Calculated properties

| compound | space group | system | theory | remark | isotropic ¹⁹⁵Pt hyperfine coupling constant A_iso [MHz] |
|---|---|---|---|---|---|
| alpha-quartz silica | P3₂21 | Pt interstitial (Ptᵢ), charge +1, spin 1/2, about C2 symmetry, nucleus: Pt with 2 O at 2.05 Å, part of the defect and with the most spin | HSE06 | transition-metal guests' couplings missed their lab check; much of the isotropic part may be the PAW potential's error; the orbital term is left out, and may be large | 7421 |
| diamond cubic silicon | Fd3̄m | pair made of a substitutional Pt atom and the O interstitial (Pt_Si–Oᵢ), charge -1, spin 1/2, about Cs symmetry, nucleus: Pt with 4 Si at 2.29 to 2.34 Å, part of the defect and with the most spin | DD-PBE0 on HSE06 geometries | transition-metal guests' couplings missed their lab check; sensitive to the k-mesh; much of the isotropic part may be the PAW potential's error; rough, as it's sensitive to the k-mesh; the orbital term is left out, and may be large | -317 |